Simulation summary

- CuSr2O2Cl2 [I4/mmm, #139], substitutional I impurity at the Cl site (I_Cl), 1 in 10: HSE substitution energy E_sub 1.37 eV
- Sn2Sr [P-3m1, #164], substitutional Bi impurity at the Sn site (Bi_Sn), 1 in 18: BEEF-vdW (remark: doubtful: it includes the strain energy of another functional's geometry) substitution energy E_sub 0.48 eV
- NbIr3 [Pm-3m], Mo substituting for Ir, 1 in 24: OFR2 (remark: doubtful: it includes the strain energy of another functional's geometry) substitution energy E_sub 0.99 eV
- AlCuPt2 [P4/mmm, #123], substitutional In impurity at the Pt site (In_Pt), 1 in 16: BEEF-vdW (remark: doubtful: it includes the strain energy of another functional's geometry) substitution energy E_sub 1.74 eV
- AlIn5PSb5 [P1, #1], substitutional Ga impurity at the In site (Ga_In) (site 2 of 5), 1 in 20: r²SCAN+SOC (remark: doubtful: it includes the strain energy of another functional's geometry) substitution energy E_sub 0.26 eV
- Al3BP3As [Pmm2, #25], substitutional Sn impurity at the P site (Sn_P) (next to 2 Al and 2 B), 1 in 12: GGA-PBEsol substitution energy E_sub 1.79 eV
- RhMn3La2P4 [P-4m2, #115], substitutional vanadium impurity at the Mn site (site 3 of 3), 1 in 9: HSE (remark: doubtful: a missing or small moment may come from starting with too little spin, or none) substitution energy E_sub -1.88 eV
- Ti4O5 [I4/m, #87], substitutional In impurity at the Ti site (In_Ti), 1 in 16: PET-OMat-S (machine-learned potential) substitution energy E_sub 5.16 eV
- SnHf4Se8Te2 [P3m1, #156], substitutional Sb impurity at the Te site (Sb_Te) (site 1 of 2), 1 in 6: HSE06+D3(BJ) substitution energy E_sub 1.62 eV
- ordered Hf0.5Zr1.5N [Cmmm, #65], substitutional Nb impurity at the Hf site (Nb_Hf), 1 in 4: optB88-vdW (remark: doubtful: it includes the strain energy of another functional's geometry) substitution energy E_sub 0.64 eV
- beta-BeO, substitutional As impurity at the Be site (As_Be), 1 in 16: HSE substitution energy E_sub 9.72 eV
- Cu8Ag [I4/mmm, #139], substitutional In impurity at the Ag site (In_Ag), 1 in 5: mBEEF (remark: doubtful: it includes the strain energy of another functional's geometry) substitution energy E_sub -0.24 eV
- Sr4GaSi3 [Pmm2], Al substituting for Ga, 1 in 4: HSE substitution energy E_sub 0.39 eV
- Ba2TiSnO6 [Pmm2], As substituting for O (site 1 of 5), 1 in 24: GGA-PBEsol substitution energy E_sub 7.92 eV
- Zr2SnPtSe8 [P3m1], S substituting for Se (site 3 of 8), 1 in 32: HSE06+D3(BJ) substitution energy E_sub -0.46 eV
- Zr2Hf6CN7 [Pmmm, #47], substitutional P impurity at the N site (P_N) (site 5 of 5), 1 in 14: GGA-PBEsol substitution energy E_sub 3.38 eV
- Sb2Te3 [Fdd2], Sn substituting for Sb, 1 in 12: DFT-LDA (remark: doubtful: it includes the strain energy of another functional's geometry) substitution energy E_sub -0.05 eV
- Zn2Rh4TiMg [P4/mmm, #123], substitutional Ga impurity at the Zn site (Ga_Zn) (site 1 of 2), 1 in 8: r²SCAN substitution energy E_sub -1.05 eV
- La4O [R-3m, #166], substitutional N impurity at the O site (N_O), 1 in 7: r²SCAN substitution energy E_sub 3.21 eV
- MnNi3 [P63/mmc], Fe substituting for Mn, 1 in 6: AM05 (remark: doubtful: it includes the strain energy of another functional's geometry) substitution energy E_sub -0.25 eV
- ordered Ge0.75Si0.25C [Pm, #6], substitutional Sn impurity at the Si site (Sn_Si), 1 in 4: r²SCAN+D3(BJ) substitution energy E_sub 0.82 eV
- HgAg2GeS3Te [Cm, #8], substitutional Cl impurity at the Te site (Cl_Te), 1 in 4: MS1 (remark: doubtful: it includes the strain energy of another functional's geometry) substitution energy E_sub -0.16 eV
- Ga3In3As4Sb2 [Pmm2, #25], substitutional Sn impurity at the Sb site (Sn_Sb) (next to 4 In), 1 in 4: SevenNet-0 (machine-learned potential) substitution energy E_sub 0.39 eV
- InHg2CsSe4 [I222, #23], substitutional S impurity at the Se site (S_Se), 1 in 16: DFT-LDA (remark: doubtful: it includes the strain energy of another functional's geometry) substitution energy E_sub -0.23 eV
- rhombohedral AlBiO3, substitutional Ta impurity at the Bi site (Ta_Bi), 1 in 8: PET-OMat-S (machine-learned potential) substitution energy E_sub -0.37 eV
- α-Sn [Fd-3m], Pd substituting for Sn, 1 in 32: MACE-MPA-0 (machine-learned potential) substitution energy E_sub -0.14 eV
- Mg2La3Ag [P4/mmm], Cu substituting for Ag, 1 in 4: r²SCAN+SOC substitution energy E_sub 0.40 eV
- Nb4O5 [P4_2/nmc, #137], substitutional Cu impurity at the Nb site (Cu_Nb), 1 in 16: HSE (remark: doubtful: it includes the strain energy of another functional's geometry) substitution energy E_sub 3.61 eV
- AlNi2Ti [P6_3/mmc, #194], substitutional Tl impurity at the Al site (Tl_Al), 1 in 8: GGA-PBEsol substitution energy E_sub 2.02 eV
- ordered In0.25Ga0.75P0.75As0.25 [Cm, #8], substitutional Si impurity at the P site (Si_P) (site 2 of 4), 1 in 12: HSE (remark: doubtful: it includes the strain energy of another functional's geometry) substitution energy E_sub 2.19 eV
- ordered Fe3Ga0.5Al0.5 [P4/mmm, #123], substitutional Ge impurity at the Al site (Ge_Al), 1 in 4: r²SCAN+rVV10 substitution energy E_sub 0.29 eV
- GeS2 [Fdd2, #43], substitutional Cd impurity at the Ge site (Cd_Ge) (site 1 of 2), 1 in 12: N12 (remark: doubtful: it includes the strain energy of another functional's geometry) substitution energy E_sub 1.52 eV